Computed values

CaMgSn (P4/nmm)
functional: r2SCAN
mean on site force constant (Ca): 48 N/m
mean on site force constant (Mg): 68 N/m
mean on site force constant (Sn): 80 N/m

Ag3As2O8Sc (No. 12), n-type carriers
functional: r2SCAN + SOC
Seebeck coefficient at 300 K (doping 1e+18 per cm³): -374 μV/K
Seebeck coefficient at 300 K (doping 1e+19 per cm³): -186 μV/K
Seebeck coefficient at 300 K (doping 1e+20 per cm³): -56 μV/K

AsHgP (No. 1)
functional: r2SCAN
polar well depth upper bound: 27.0 meV/atom
non-polar reference's energy above the crystal: 27.0 meV/atom

AgBaSb (No. 187)
functional: r2SCAN+rVV10 and r2SCAN
largest longitudinal e: 0.01 C/m²
largest longitudinal d: 0.1 pC/N
largest shear d: 0.2 pC/N
size of hydrostatic d: 0.0 pC/N
largest longitudinal g: 0.7 mV m/N
largest thickness coupling k2: 0.0 %